First-principles data

Compound, Case, Functional, Remark, Result
otherwise saturated H/Si(001)-(2×1) surface, "reaction SnH3* + H* → SnH2* + H2(g) (elimination from an adsorbed fragment; the group's H leaves with the other site's H) at the two atoms of one dimer (Ge-SnH3 and Ge-H), 2.36 nm² cell", HSE06-D3(BJ)//r2SCAN+rVV10 with a CCSD(T) cluster correction, not checked against measurements; the path's product lies well above the lowest, "reaction energy ΔE with the products at infinite separation 1.86 eV; reaction energy (to the adsorbed products, before desorption) 1.76 eV; desorption energy E_des of the gaseous product 0.10 eV"
the reaction Mo(C2H5)Cp2Cl* → Mo(C2H4)Cp2Cl* + H* on Mo(110), -, optB88-vdW//rev-vdW-DF2, this method puts whole depositions too far uphill, "reaction energy E_rxn, non-interacting separate adsorbates -0.97 eV"
reaction Mo(N(CH3)2)2* → Mo(N(CH3)2)* + N(CH3)2* on Si-terminated tetragonal MoSi2(112), -, r2SCAN+rVV10//rev-vdW-DF2, this method puts whole depositions too far uphill, "reaction energy E_rxn, non-interacting separate adsorbates 0.30 eV"
reaction Al(iPr-amd)Cl* → Al(iPr-amd)* + Cl* on Al-terminated θ-CuAl2(001), "iPr-amd: N,N'-diisopropylacetamidinate", RPBE//rev-vdW-DF2, this method puts whole depositions too far uphill, "reaction energy E_rxn, non-interacting separate adsorbates 0.34 eV"
amorphous Al2O3 with 7.2 OH per nm², "reaction [C6H5N]H* + Ru(EtCp)2 → [C6H5N]Ru(EtCp)* + EtCpH (Ru(EtCp)2 = bis(ethylcyclopentadienyl)ruthenium) at a full inhibitor layer of aniline (bound by aniline + OH* → C6H6N* + H2O; 4.5 per nm²), less one molecule per cell,, 1.11 nm² cell", ωB97M-V//r2SCAN+rVV10, not checked against measurements; one patch of a glass that a learned potential made; the slab has a lower form, "reaction energy to the adsorbed products, relative to the separated reactants 2.27 eV; ΔE_r for non-interacting reactants going to non-interacting products 2.51 eV"
OH-terminated amorphous HfO2 (6.7 OH nm⁻²), "reaction PH3 → PH2* + H* (with the H going to the surface's O), 1.19 nm² cell", HSE06-D3(BJ)//r2SCAN+rVV10, not checked against measurements; one patch of a glass that a learned potential made; other bonds change too, "ΔE_rxn (separated reactants → adsorbed products, surface annealed) -0.20 eV"
cyclo[CH2CH2CH2CH2CH2CH2CHCH]_ads → cyclo[CH2CH2CH2CHCH2CH2CHCH]_ads + H_ads at the iridium (211) surface, -, optB88-vdW//rev-vdW-DF2, not checked against measurements, "reaction energy E_rxn, non-interacting separate adsorbates -0.26 eV"
"transfer of the cyclo[C(CHCH3)CHCHCHCH] ligand from Rh(cyclo[C(CHCH3)CHCHCHCH])(chd)* to the Rh(211) surface, leaving Rh(chd)*", "chd: 1,3-cyclohexadiene", RPBE//rev-vdW-DF2, this method puts whole depositions too far uphill, "reaction energy E_rxn, non-interacting separate adsorbates -0.72 eV"